SiH<sub>2</sub>Cl/NiSi<sub>2</sub>(111) (Si termination, PF<sub>3</sub> precoverage 1.7 nm⁻²) (periodic surface cell of 1.15 square nanometres) was studied in optB88-vdW//rev-vdW-DF2 (remark: the same calculation in rev-vdW-DF2 missed its lab check on clean surfaces; an adsorbed state may be short-lived), where its E<sub>f</sub> [SiH<sub>4</sub>(g)/HCl(g)/H<sub>2</sub>(g) reference] equals -1.73 eV and its adsorption energy penalty vs. the clean surface (positive = weaker binding) equals -0.14 eV.

atomic O adsorbed on Al-terminated NiAl(100) was studied in r²SCAN+rVV10//rev-vdW-DF2 (remark: the same calculation in rev-vdW-DF2 missed its lab check), where its E<sub>f</sub> (vs. H<sub>2</sub>O(g), H<sub>2</sub>(g)) equals -1.84 eV.

Within rev-vdW-DF2, AlH(CH<sub>3</sub>) adsorbed on Al/Cu-terminated θ-CuAl<sub>2</sub>(101) (remark: this method missed its lab check) is found to have a ΔE<sub>form</sub> with Al(s) and CH<sub>4</sub>(g) as reference states of 0.10 eV.

Within HSE06 (relaxed in HSE06), Cl on O's site in amorphous Ga-Zn oxide (Ga:Zn = 5:1) (at an O site originally bonded to Ga at 1.86 Å, Ga at 1.86 Å, Ga at 1.95 Å, Fermi level at the conduction band minimum, against ½Cl2 and ½O2) (remark: a learned potential made the glass; not checked against measurements; one site in one model; the ion has left its site, so it's more like an interstitial near a neutral vacancy) is found to have a ΔE<sub>f</sub> (charge -1) of 1.96 eV.

Within HISS, the indium vacancy near the interface between Al<sub>2</sub>O<sub>3</sub> and As-terminated In<sub>0.5</sub>Ga<sub>0.5</sub>As(001) (8.4 Å into the In0.5Ga0.5As from interface 2, the lower As-terminated (001) face of In0.5Ga0.5As against Al2O3, at a site bonded to 4 As, Fermi level at the VBM of In0.5Ga0.5As, against tetragonal In) (remark: one site in one model; the defect moves or rebonds away from this site; a hybrid's energy for a metal is a doubtful reference; not checked against measurements) is found to have a ΔE<sub>f</sub>, charge state +3 of 2.80 eV, a ΔE<sub>f</sub>, charge state +2 of 3.26 eV and a ΔE<sub>f</sub>, charge state 0 of 4.27 eV.

substitutional Hf on the Si site near the Si(001) surface covered with HfO<sub>2</sub> (1.3 Å into the Si from interface 2, the lower (001) face of Si against HfO2, at a site bonded to 4 Si, Fermi level at the VBM of Si, against hcp Hf and Si) was studied in HSE06 hybrid DFT (remark: one site in one model; includes a wider rearrangement of the stack; a hybrid's energy for a metal is a doubtful reference; not checked against measurements), where its ΔE<sub>f</sub>, charge state 0 equals 2.00 eV, its ΔE<sub>f</sub>, charge state -1 equals 3.16 eV and its ΔE<sub>f</sub>, charge state -2 equals 4.22 eV.

F on O's site in amorphous In2O3 (at an O site originally bonded to In at 2.10 Å, In at 2.18 Å, In at 2.21 Å, In at 2.22 Å, Fermi level at the conduction band minimum, against ½F2 and ½O2) was studied in HSE06 hybrid DFT (remark: a learned potential made the glass; not checked against measurements; one site in one model), where its ΔE<sub>f</sub> (charge +1) equals -1.59 eV.

hydrogen interstitial near the interface between orthorhombic Hf<sub>0.5</sub>Zr<sub>0.5</sub>O<sub>2</sub>(100) and amorphous SiO<sub>2</sub> (6.2 Å into the orthorhombic Hf0.5Zr0.5O2 from interface 2, bonded to 1 O at charge +1, bonded to 1 Hf + 1 Zr at charge -1, Fermi level at the VBM of orthorhombic Hf0.5Zr0.5O2, against H2 molecules) was studied in HISS (remark: one site in one model; the H stays a proton, with its electrons on the stack's own atoms; not checked against measurements), where its ΔE<sub>f</sub>, charge state 0 equals 2.68 eV.

vacant O site near the junction of Si<sub>2</sub>N<sub>2</sub>O with the (001) surface of Si (1.8 Å into the amorphous Si<sub>2</sub>N<sub>2</sub>O from interface 2, site bonded to 2 Si, E<sub>F</sub> at the VBM of Si, vs. O<sub>2</sub> molecules) was studied in HISS (remark: one site in one model; the defect moves or rebonds away from this site; its rebonding leaves an atom further out short of a bond; not checked against measurements), where its ΔE<sub>f</sub>, charge state +1 equals 4.39 eV.

an interstitial O2 molecule in amorphous In-Zn oxide (In:Zn = 1:1) (at a site beside a void where it rests at charge 0 as a triplet O2 molecule, with O bonded to In at 2.58 Å, and O bonded to Zn at 2.19 Å, Fermi level at the conduction band minimum, against O2 gas) was studied in DD-PBE0 (remark: a learned potential made the glass; not checked against measurements, and a related check on crystals missed; without dispersion; one site in one model), where its ΔE<sub>f</sub> (charge -2) equals 0.43 eV.

CH3CHOH adsorbed on Ru(0001) precovered with 1.3 cod per nm² (1.59 nm² cell, cod: 1,5-cyclooctadiene) was studied in r²SCAN+rVV10//rev-vdW-DF2 (remark: the same calculation in rev-vdW-DF2 missed its lab check on clean surfaces), where its E<sub>f</sub> [CH<sub>4</sub>(g)/H<sub>2</sub>O(g)/H<sub>2</sub>(g) reference] equals 1.50 eV.

Within HISS, an Al vacancy near the pseudomorphic Al<sub>0.5</sub>Ga<sub>0.5</sub>N/GaN(0001) interface (1.0 Å into the Al0.5Ga0.5N from interface 2, the N face, (000-1), of GaN against Al0.5Ga0.5N, at a site bonded to 4 N, Fermi level at the VBM of GaN, against fcc Al) (remark: one site in one model; the defect moves or rebonds away from this site; not converged with the cell's size; a hybrid's energy for a metal is a doubtful reference; not checked against measurements) is found to have a ΔE<sub>f</sub>, charge state +4 of 6.67 eV and a ΔE<sub>f</sub>, charge state +3 of 7.06 eV.

Within r²SCAN+rVV10//rev-vdW-DF2, H* on Rh(211) in the presence of 2.2 adsorbed MeCp per nm² (periodic surface cell of 1.78 square nanometres) (remark: the same calculation in rev-vdW-DF2 missed its lab check on clean surfaces; the slab's lower magnetic state isn't used) is found to have an E<sub>form</sub> (ref. H<sub>2</sub>(g)) of -0.61 eV.

HCOO adsorbed on Ir(211) with a precoverage of 9.1 CO nm⁻² (periodic surface cell of 1.09 square nanometres) was studied in r²SCAN+rVV10//rev-vdW-DF2 (remark: the same calculation in rev-vdW-DF2 missed its lab check on clean surfaces), where its E<sub>f</sub> [H<sub>2</sub>O(g)/CH<sub>4</sub>(g)/H<sub>2</sub>(g) reference] equals 1.27 eV and its adsorption energy penalty vs. the clean surface (positive = weaker binding) equals 0.81 eV.

Within r2SCAN meta-GGA, substitutional N on the O site near the interface of Al<sub>2</sub>O<sub>3</sub> on Al<sub>0.25</sub>Ga<sub>0.75</sub>N(0001) (4.7 Å into the amorphous Al2O3 from interface 1, the Ga face, (0001), of Al0.25Ga0.75N against Al2O3, at a site bonded to 3 Al, Fermi level at the VBM of Al0.25Ga0.75N, against N2 molecules and O2 molecules) (remark: one site in one model; not checked against measurements) is found to have a ΔE<sub>f</sub>, charge state 0 of 5.18 eV and a ΔE<sub>f</sub>, charge state -1 of 6.01 eV.

an O vacancy near the a-Al<sub>2</sub>O<sub>3</sub>/ZnO(11-20) interface (site with bonds to 3 Al in the amorphous Al<sub>2</sub>O<sub>3</sub> layer, 5.3 Å from interface 1, E<sub>F</sub> at the top of the ZnO valence band, with respect to O<sub>2</sub> molecules) was studied in HISS (remark: one site in one model; not checked against measurements), where its ΔE<sub>f</sub>, charge state 0 equals 6.60 eV.